First-principles data

[r²SCAN+rVV10] KHoS2(0001) with a rhombohedral InSe(0001) overlayer: work of separation per unit area = 0.242 J m⁻², shortest distance across the interface = 3.50 angstrom, interfacial dipole shift = 2.01 eV
[r²SCAN+rVV10 with HSE06 band edges] TaN(10-11) (P-62m) on SnO(001) (remark: this method failed a lab check: a barrier's change between two metals on one substrate): n-type Schottky barrier height = -0.309 eV, p-type Schottky barrier height = 0.551 eV
[r²SCAN+rVV10] cubic PbTiO3(100) with a Pd(100) overlayer (remark: this method failed a lab check: work of separation): work of separation per unit area = 1.80 J m⁻²
[r²SCAN+rVV10] MgAl2Se4/InSe bilayer: binding energy between the layers = 11.4 meV Å⁻², interlayer separation = 3.56 angstrom, dipole-induced potential step at the interface = -0.0631 eV
[r²SCAN+rVV10] ThSiO4(110) with an Au(111) overlayer: shortest distance across the interface = 2.41 angstrom, interfacial dipole shift = 0.483 eV
[r2SCAN] Ti5Si4 (Pnma, no. 62): magnetic moment per atom = 0.00 μ_B/atom
[HSE06 with r²SCAN's spin-orbit shift] MoSSe on PtSeS: theoretical band gap Eg of PtSeS = 2.11 eV, theoretical band gap Eg of MoSSe = 1.94 eV
[r²SCAN+rVV10] P42/mnm ZnF2(101) on P42/mnm FeF2(101): work of separation per unit area = 1.52 J m⁻², shortest distance across the interface = 2.04 angstrom, interfacial dipole shift = 0.157 eV
[r2SCAN] Zr3Al/a-ZrO2 interface (remark: a learned potential made the glass): metal work function after separation from the dielectric = 3.40 eV, unrelaxed W_sep = 3.91 J m⁻²
[r2SCAN] a-AlO1.29N0.14 gate dielectric on GaN (remark: a learned potential made the glass): volumetric mass density of the gate dielectric = 2.98 g/cm3, gate dielectric optical permittivity ε_opt = 2.84
[r²SCAN+rVV10 with HSE06 band edges] CaF2(111) on WSe2(0001): valence band offset of CaF2 with respect to WSe2 = -4.45 eV, conduction band offset of CaF2 with respect to WSe2 = 3.62 eV
[r2SCAN] Rh3Al/a-ZrO2 interface (remark: a learned potential made the glass): metal work function after separation from the dielectric = 4.51 eV, unrelaxed W_sep = 2.10 J m⁻²